DFT results

formula; space group; case; theory; remark; result
PdScY; No. 157; In replacing Sc (In_Sc), site fraction 1/9; MACE-MPA-0 (machine-learned potential); -; ΔE_sub -0.69 eV
SnHf2Sb3; No. 115; neutral Sb monovacancy (V_Sb) (5-fold site), 24-site supercell; HSE06; -; DOS within ~0.4 eV of EF 0.263 states/eV per atom
RuUB4; No. 65; -; r2SCAN-L; -; DOS within ~0.4 eV of EF 0.939 states/eV per atom
TiZr2C2; No. 12; (0 1 0) slab, 4.7 Å thick layer; r2SCAN; -; DOS within ~0.2 eV of EF 0.688 states/eV per atom
Lu2Sr2BaO5Te; No. 107; -; HSE06; -; calculated band gap 3.18 eV
Al4Cu5Co; No. 12; (0 1 0) slab, 7.9 Å thick layer; BEEF-vdW; doubtful; DOS spin polarization near EF -16.06 %
HfCo2CSi; No. 63; neutral native C interstitial (C_i), 30-atom cell, chemical potentials of the pure elements; r2SCAN+rVV10; -; formation energy 2.53 eV
TaTiCN; No. 160; (11-20) slab, 6.1 Å thick layer; HSE06; -; calculated band gap 0.00 eV